Calculated properties

amorphous HfF4, reaction HfCl3* + F* + HCl(g) → HfCl4* + HF(g) at a top Hf atom (originally bonded to 6 F), 1.39 nm² slab cell by r²SCAN+rVV10 (remark: not checked against measurements; a state may be metastable; one site of one small amorphous model) → reaction energy of the ligand's uptake 0.81 eV
(-111)-oriented β-ZrF4 surface, reaction Zr(C2H5)* + F* + Zn(C2H5)2(g) → Zr(C2H5)2* + ZnF(C2H5)(g) at a top Zr atom (originally bonded to 6 F), 1.80 nm² slab cell by ωB97M-V//r²SCAN+rVV10 (remark: not checked against measurements) → reaction energy of the ligand's uptake 1.75 eV
Cl-terminated m-HfO2(-111) (9.2 Cl nm⁻²), reaction Hf* + PEt3(g) → Hf(PEt3)* at a top Hf atom (originally bonded to 4 O and 3 Cl), 1.31 nm² slab cell by ωB97M-V//r²SCAN+rVV10 (remark: not checked against measurements; a state may be metastable; includes the strain of a crowded layer; may include a rearrangement of the surface) → reaction energy of the ligand's uptake -1.50 eV
bare bixbyite-type Sc2O3(111), reaction Sc(HCOO)2* + HCOOH(g) → Sc(HCOO)3* + H* (on O) at a top Sc atom (originally bonded to 5 O), 1.67 nm² slab cell by RPBE//r²SCAN+rVV10 (remark: not checked against measurements; a state may be metastable; the last uptake includes an O atom's return to its site) → reaction energy of the ligand's uptake -1.11 eV
fluorinated α-Al2O3(0001), with 10.2 F per nm², reaction Al(OCH3)2* + F* + CH3OH(g) → Al(OCH3)3* + HF(g) at a top Al atom (originally bonded to 3 F and 3 O), in a rebuilt form of the surface, 1.37 nm² cell by rev-vdW-DF2//r²SCAN+rVV10 (remark: not checked against measurements; the starting site has a lower form; the surface has many rebuilt forms, and lower ones may exist) → reaction energy of the ligand's uptake 0.07 eV
β-Ga2O3(010) slab with a fluorinated surface holding 11.6 F per nm², reaction Ga(tfac)* + F* + Htfac(g) → Ga(tfac)2* + HF(g) (tfac = trifluoroacetylacetonate) at a top Ga atom (originally bonded to 3 F and 2 O), 1.37 nm² slab cell by RPBE//r²SCAN+rVV10 (remark: not checked against measurements; a state may be metastable; the surface is metastable, as it has a lower form) → reaction energy of the ligand's uptake 1.69 eV
ScF3(100) at its sixfold site, reaction Sc(acac)2* + F* + Sn(acac)2(g) → Sc(acac)3* + SnF(acac)(g) at a top Sc atom (originally bonded to 6 F), 1.62 nm² cell by RPBE//r²SCAN+rVV10 (remark: not checked against measurements; a state may be metastable; crowded by its periodic images) → reaction energy of the ligand's uptake 2.04 eV
(11-20) facet of α-AlF3, reaction Al(CH3)2* + F* + Al(CH3)3(g) → Al(CH3)3* + AlF(CH3)2(g) at a top Al atom (originally bonded to 5 F), 1.39 nm² slab cell by ωB97M-V//r²SCAN+rVV10 (remark: not checked against measurements; a state may be metastable; includes a rearrangement of the surface) → reaction energy of the ligand's uptake 0.48 eV